DFT results

Crystal & Symmetry & Case & Method & Result \\
\hline
Ni$_{6}$Pd$_{3}$Fe$_{2}$Mn & Pmm2 & - & r2SCAN meta-GGA & density of states within about 0.4 eV of the Fermi level 0.540 states/eV per atom; spin polarisation near the Fermi level -47.27 %; largest spin moment on one atom 3.748 μB \\
K2TaVO6 & Amm2 & -2.25% biaxial strain in the (001) plane, other dimensions held & DFT (PBEsol) & mean distance to the nearest neighbour 1.979 Å; shortest distance from K to its first shell of neighbours 2.664 Å; longest distance from K to its first shell of neighbours 2.804 Å \\
ScAuSe$_{2}$ & I4$_{1}$/amd & - & DFT (PBE) & density 7.295 g/cm³; mean distance to the nearest neighbour 2.728 Å; lattice constant a 5.413 Å; lattice constant c 12.43 Å; mean distance from the Au site to its 4 nearest neighbours 2.728 Å \\
Ru$_{2}$TaTi & P4/mmm & - & AM05 & mean Fermi velocity 3.156 10⁵ m/s \\